1. Ga2O3 in the amorphous state, Ga atom (neighbours O at 1.83, 1.83, 1.86 and 1.88 Å; nearest metal Ga at 2.82 Å; 4.97 Å from the defect) at an O vacancy holding one H (charge 0; as H on metal; the missing O was bonded to 3 Ga; nearest metals Ga at 1.9 Å, Ga at 2.1 Å, Ga at 2.3 Å, Ga at 3.1 Å and Ga at 3.1 Å): HSE06 on r2SCAN geometries (remark: not checked against measurements; a learned potential made the glass; this method's Ga and In couplings were 30 to 70% too small in two measured radicals; the isotropic part lacks core polarization; this form is never the stable one in HSE06) isotropic hyperfine coupling a_iso of gallium-69 102 MHz, smallest-magnitude principal component of the ⁶⁹Ga HFC tensor 98.0 MHz, principal value of A(⁶⁹Ga) with the second-largest magnitude 99.0 MHz, ⁶⁹Ga hyperfine principal value (largest in magnitude) 109 MHz
2. clean In0.5Ga0.5As(110) slab, O atom (bonded to 2 H, and to Ga of the surface) of intact adsorbed H2O, adsorption density 0.69 nm⁻²: PBEsol ΔSCF on r2SCAN+rVV10 geometries (remark: not checked against measurements; the alloy is an ordered stand-in) O 1s BE shift from O with 2 bonded H neighbors in H2O vapor -1.58 eV
3. pristine monoclinic HfO2(-111), surface Hf atom (bonded to 6 O and H; 1.4 Å below the adsorbate-free surface's top heavy atom; one of 3 alike) beside intact adsorbed Si2H6, adsorption density 0.76 nm⁻²: r2SCAN on r2SCAN+rVV10 geometries (remark: at best metastable, as a reacted form is lower) Bader charge on Hf in the ground state 2.60 e, Bader charge of Hf with the core hole (hole charge included) 2.70 e, initial-state ΔBE(Hf 4f7/2) range across like atoms (max − min) 0.26 eV
4. tetragonal rutile SnO2, gallium–tantalum defect pair (Ga_Sn–Ta_Sn), charge +1, spin 1/2, about Cs symmetry, nucleus: Sn with 6 O at 2.05 to 2.09 Å, 4.73 Å from the atom with the most spin, mean of 2 alike: DFT-HSE06 (remark: the isotropic part lacks core polarization) ¹¹⁹Sn isotropic hyperfine parameter 19.6 MHz, axial component b of the tin-119 hyperfine tensor (A∥ = A_iso + 2b) -1.07 MHz
5. ZrCpCl3* + Al(CH3)2* → ZrCpCl2* + Al(CH3)2Cl* on Al-terminated D0_23-ZrAl3(110): optB88-vdW//rev-vdW-DF2 (remark: the same calculation in rev-vdW-DF2 missed its lab check; the barrier may be too low, as DFT didn't follow the whole path) E_TS − E_IS, with the reactants adsorbed separately as the initial state 0.12 eV
6. a-Ga-Zn-O (cation ratio Ga:Zn = 1:2), O atom (bonded to 1 Ga and 2 Zn; 3.11 Å from the defect) at interstitial H (charge -1; as H on metal; nearest metals Zn at 1.7 Å, Zn at 1.8 Å, Zn at 1.9 Å, Zn at 2.6 Å and Zn at 3.3 Å): LAK on r2SCAN geometries (remark: such values missed their lab check; a learned potential made the glass; usually not the lowest form at this charge) oxygen-17 quadrupolar coupling C_Q -4.71 MHz
7. α-Al2O3 [R-3c], calcium–germanium defect pair (Ca_Al–Ge_Al), charge -1, spin 1/2, about C3 symmetry, nucleus: Ca with 6 O at 2.07 to 2.29 Å, part of the defect, 2.88 Å from the atom with the most spin: DFT-HSE06 (remark: this charge is never the stable one; the isotropic part lacks core polarization) smallest principal ⁴³Ca hyperfine interaction constant by absolute value 0.48 MHz, ⁴³Ca principal hyperfine constant A_2 (middle in magnitude) 0.81 MHz, Ca-43 hyperfine principal value with the largest modulus 0.81 MHz
8. TS1 for aqueous H2SO5 oxidation of the Si-Ge bond in the SiGe cluster Si(GeH3)2(OH)-GeH3, 3 further explicit waters, etchant at 1 mol/L, its parts already together, multistep oxidation; at this point: Si-O forms and 2 H transfers: ωB97M-V/SMD//B3LYP-D4 Si(central)–Ge(leaving) Wiberg index 0.97, IAO atomic charge at the Si centre 0.52 e, IAO charge on the leaving Ge 0.25 e, Wiberg index of the developing Si···O bond 0.40
9. Mo2C [Pbcn], interstitial S, most stable site, S taken from H2S with release of H2: RPBE on rescaled r2SCAN geometries (remark: not checked against measurements; the lowest interstitial has a host atom off its site, which may take a high barrier to reach; in the undisturbed crystal it would dissolve less, bind to vacancies more strongly and perhaps move faster) solution energy without ZPE correction 3.41 eV, solution energy E_sol with r²SCAN ZPE 3.35 eV
10. clean GaAs(110) slab, B atom (bonded to 3 Cl, and to As of the surface) of intact adsorbed BCl3, adsorption density 0.74 nm⁻²: r2SCAN ΔSCF on r2SCAN+rVV10 geometries (remark: its lab check passed, but had no case like this) B 1s core ionization energy (relative to the vacuum level of the surface with no adsorbate, calibrated using one experimental peak) 196.99 eV
11. W [Im-3m], (301) surface, unreconstructed, vicinal to (100): r2SCAN+rVV10 on rescaled PBEsol geometries (remark: not checked against measurements) surface formation energy 4.43 J m-2; vs experiment: W (bcc, Im-3m): mean surface energy = 2.8 J/m²
12. bixbyite Sc2O3, oxygen monovacancy, M_tot = 0 μ_B at q = 0, M_tot = 1 μ_B at q = -1: DD-r2SCAN ε(−/0) − E_v 6.02 eV, E_c − ε(−/0) 0.69 eV
13. intermediate of the gas-phase reaction Hf(CH3O)3Cp + cyclo[NHSiH2NHSiH2] → Hf(NHSiH2NHSiH2OCH3)(CH3O)2Cp, singlet, with both the old and the new bonds, off the path; second reactant: a molecular model of a silazane ring of two Si; surface modeled: silicon nitride: PW6B95-D3(BJ)//ωB97X-D3(BJ) (remark: not checked against measurements; a structure keeps a stray imaginary mode) enthalpy change from the free reactants at 298 K -84.6 kJ mol⁻¹
14. Y interstitial in a-SiOCN with 11% H, charge state q = 0, lowest-energy site per supercell, averaged over supercells: r2SCAN+rVV10 on r2SCAN geometries (remark: not checked against measurements; the glass is a bond-switching model; charge or spin leaves the guest in some cells) solution energy with respect to elemental bulk Y -0.53 eV, solution energy relative to a free Y atom -4.86 eV
15. wurtzite AlN, palladium incorporated on the aluminum sublattice, charge 0, spin 3/2, about C3v symmetry, nucleus: N with 4 Al at 1.88 to 1.90 Å, 4.8 Å from the atom with the most spin, mean of 6 alike: DFT-HSE06 l = 1 component of the spin population in the atom's PAW sphere 0.011 electrons
16. amorphous In-Ga-Zn oxide (In:Ga:Zn = 2:1:3), Zn atom (bonded to 4 O; 3.25 Å from the defect) at interstitial H (charge +1; as a hydroxyl; nearest metals In at 2.5 Å, Zn at 2.6 Å, In at 2.6 Å, Zn at 2.7 Å and Zn at 2.8 Å): HSE06 on r2SCAN geometries (remark: such values missed their lab check; a learned potential made the glass) ⁶⁷Zn quadrupolar coupling constant C_Q -22.4 MHz
17. CH3 on Cl-precovered (8.8 nm⁻²) Al-terminated γ-TiAl(110), periodic surface cell of 1.37 square nanometres: r2SCAN+rVV10//rev-vdW-DF2 (remark: the same calculation in rev-vdW-DF2 missed its lab check on clean surfaces; the surface itself rearranges; the layer has a lower arrangement that the search missed; the search may have missed a lower arrangement of the layer; may include a further rebuilding of the surface; the layer is metastable; the slab's lower magnetic state isn't used) E_ad (negative = bound) -2.46 eV
18. five-coordinate site of CrF3(01-12), reaction Cr* + 3 F* + 2 HCl(g) → Cr vacancy + CrFCl2(g) + 2 HF(g) at a top Cr atom (originally bonded to 5 F), in-plane supercell area: 1.27 nm2: HSE06-D3(BJ)//r2SCAN+rVV10 (remark: r2SCAN+rVV10 missed its lab check on which materials etch; includes a rearrangement of the surface) energy of the overall reaction per atom removed 5.52 eV
19. O vacancy near the HfO2/SiO2/Si0.75Ge0.25(001) interface (Si0.75Ge0.25 strained to Si), in a-SiO2, 2.8 Å from Si0.75Ge0.25/SiO2 interface 1 at the top Si0.75Ge0.25(001) surface: DFT-HSE06 (remark: one site in one model; shallow levels aren't counted) charge state with the lowest formation energy at every Fermi level in the Si0.75Ge0.25 gap 0.00 e
20. Al2Pt [Fm-3m], V_Al–B complex, B neighbouring 3 Pt and 3 Al, vacancy creation included, B dissolved from rhombohedral α-B, Al removed to its elemental phase: r2SCAN+rVV10 on rescaled r2SCAN geometries (remark: not checked against measurements) solution energy without ZPE correction 2.81 eV
21. amorphous Ga-Zn oxide (Ga:Zn = 2:1), O atom (bonded to 2 Ga and 1 Zn; 2.79 Å from the defect) at an O vacancy holding one H (charge +1; as H on metal; the missing O was bonded to 2 Ga and 1 Zn; nearest metals Ga at 1.9 Å, Zn at 2.0 Å, Ga at 2.5 Å, Ga at 2.5 Å and Zn at 3.5 Å): HSE06 on r2SCAN geometries (remark: such values missed their lab check; a learned potential made the glass; includes a lasting rearrangement of the glass) oxygen-17 quadrupolar coupling C_Q 6.19 MHz
22. the reaction SiH2I2* → SiHI2* + H* on Si-terminated C54-TiSi2(111) precovered with 10.3 Cl per nm², 1.36 nm² cell: harmonic transition-state theory on rev-vdW-DF2 (remark: this method missed its lab check on clean surfaces' barriers; the surface itself rearranges; the layer rearranges into a lower form than its reference; the layer has a lower arrangement that the search missed; counts from the reactant's rearranged layer; may include a further rebuilding of the surface; the barrier may be too low, as DFT didn't follow the whole path) log10 k_fwd (s⁻¹) at 200 °C -2.7, log10 k_fwd (s⁻¹) at 300 °C 0.1, log10 k_fwd (s⁻¹) at 400 °C 2.0
23. the reaction Co(CO)3(NO)* → Co(CO)3* + NO* on Al/Co-terminated CoAl(110) precovered with 4.4 CO per nm², 0.91 nm² cell: harmonic transition-state theory on RPBE//rev-vdW-DF2 (remark: the saddle has no imaginary mode on a rigid slab; may be too fast, as any rise to the separated fragments isn't counted) log10 k_fwd (s⁻¹) at 200 °C 8.5, log10 k_fwd (s⁻¹) at 300 °C 9.3, log10 k_fwd (s⁻¹) at 400 °C 9.8, log₁₀ of the reaction probability per gas-surface collision at 300 °C, without blocking by the layer -6.1
24. 4H-SiC, phosphorus incorporated on the silicon sublattice neighboring vanadium incorporated on the silicon sublattice, global-minimum configuration found for each charge state: DD-r2SCAN (remark: not checked against measurements) relaxation volume for q = +1, E_F at the VBM 1.1 Å3, V_rel (q = +1, E_F = CBM) 1.6 Å3, formation energy shift per percent of tensile biaxial (001) strain, q = +1, at E_F = E_V -99 meV/%, lowest slope of formation energy vs. tensile strain among defect orientations, uniaxial stress along [100], charge +1, Fermi level at the valence band maximum -63 meV/%, formation energy change per unit tensile strain under [100] uniaxial stress, highest value over orientations, q = +1, E_F at the valence band maximum -24 meV/%